Simulation summary

When La24ScGa7O48 [Cm] is calculated with r2SCANh, the calculated bandgap is 5.3 eV.